formula	space group	case	functional	calculated bandgap energy [eV]
Hg7S2Te5	R3m	at 1 GPa	HSE06	0.00
Cu2Rb5KBr4	C2/m	lattice fixed to that of KRb5Au2Br4	DD-PBE0+SOC	3.61